First-principles data

Mg2BiO4 (I4_1/amd, tetragonal), neutral vacant Mg site, relative to the pure elements, supercell of 28 atoms by HSE06 (remark: doubtful: it includes the strain energy of another functional's geometry) => formation energy 6.4 eV
InGa3Te3S (P3m1, trigonal), neutral Te self-interstitial, relative to the pure elements, supercell of 32 atoms by HSE06+D3(BJ) (remark: doubtful: it includes the strain energy of another functional's geometry) => formation energy 1.7 eV
Ti2TaFe (P4/mmm), neutral C interstitial, 32-atom cell, from the pure elements by HSE06 (remark: doubtful: it includes the strain energy of another functional's geometry) => formation energy -2.2 eV
La3GaO (P4/mmm, tetragonal), neutral Ga self-interstitial, relative to the pure elements, supercell of 25 atoms by PBEsol => formation energy 0.7 eV
NaBiTi2O6 (P4mm, tetragonal), neutral vacant Na site, relative to the pure elements, supercell of 40 atoms by PET-OMat-S (machine-learned potential) => formation energy 3.4 eV
BaTiAs2O8 (P-3, trigonal), neutral Ti-on-As antisite defect, relative to the pure elements, supercell of 36 atoms by r2SCAN+D3(BJ) (remark: doubtful: the cell isn't fully relaxed) => formation energy -2.7 eV
NbPd12Sn3 (P4/mmm, tetragonal), neutral Sn-on-Pd antisite defect (site 2 of 5), relative to the pure elements, supercell of 32 atoms by r2SCAN => formation energy 2.2 eV
YPtAuIn (F-43m, cubic), neutral Y-on-Pt antisite defect, relative to the pure elements, supercell of 32 atoms by SCAN+rVV10 (remark: doubtful: it includes the strain energy of another functional's geometry) => formation energy 0.9 eV
BaAg3Sb2 (P-1, triclinic), neutral N interstitial, relative to the pure elements, supercell of 24 atoms by r2SCAN+D3(BJ) => formation energy 1.2 eV
CrMoCN (P-3m1), neutral Mo vacancy (next to 6 C), 32-atom cell, from the pure elements by r2SCAN => formation energy 3.9 eV
NiAgCu5 (I4mm, tetragonal), neutral vacant Ag site, relative to the pure elements, supercell of 35 atoms by r2SCAN+SOC (remark: doubtful: it includes the strain energy of another functional's geometry) => formation energy 0.4 eV
Hf4ZrTiN6 (P3, trigonal), neutral vacant N site, relative to the pure elements, supercell of 36 atoms by r2SCAN => formation energy 3.5 eV
MgY2HfO6 (R3), neutral Y vacancy (site 2 of 2), 40-atom cell, from the pure elements by HSE06 (remark: doubtful: it includes the strain energy of another functional's geometry) => formation energy 13.5 eV
CaMo2O4 (Cmcm, orthorhombic), neutral O self-interstitial, relative to the pure elements, supercell of 42 atoms by HSE06 (remark: doubtful: it includes the strain energy of another functional's geometry) => formation energy -0.8 eV
In4P2AsSb (P3m1, trigonal), neutral Sb-on-In antisite defect (next to 1 As and 3 Sb), relative to the pure elements, supercell of 32 atoms by r2SCAN+rVV10 => formation energy 1.5 eV
Ba4As (I4/m), neutral Ba interstitial, 25-atom cell, Ba-rich by SOGGA11 (remark: doubtful: it includes the strain energy of another functional's geometry) => formation energy 2.4 eV
Mg4IrCu3 (P4/mmm, tetragonal), neutral vacant Cu site (site 1 of 3), relative to the pure elements, supercell of 32 atoms by PET-OMat-S (machine-learned potential) => formation energy 0.4 eV
Rb2ThCl2I4 (C2/m, monoclinic), neutral vacant Th site, relative to the pure elements, supercell of 36 atoms by r2SCAN => formation energy 10.0 eV
Pd2Au3In3 (P31m, trigonal), neutral Au-on-Pd antisite defect, relative to the pure elements, supercell of 24 atoms by PBEsol => formation energy 1.0 eV
ScCu4P2 (P4_2/mnm, tetragonal), neutral Cu-on-Sc antisite defect, relative to the pure elements, supercell of 28 atoms by PBEsol => formation energy 3.8 eV
Ba2SrMg (P4mm), neutral Ba vacancy (13-fold site), 32-atom cell, from the pure elements by r2SCAN => formation energy 1.4 eV
Ta4FeP (P4/mcc, tetragonal), neutral Fe-on-Ta antisite defect, relative to the pure elements, supercell of 24 atoms by SevenNet-l3i5 (machine-learned potential) => formation energy 0.4 eV
Au2Cu4Sn5Bi (P3m1, trigonal), neutral vacant Sn site (site 3 of 5), relative to the pure elements, supercell of 36 atoms by SOGGA (remark: doubtful: it includes the strain energy of another functional's geometry) => formation energy 1.9 eV
LaPd6In (P4/mmm), neutral La vacancy, 32-atom cell, from the pure elements by PBEsol => formation energy 5.5 eV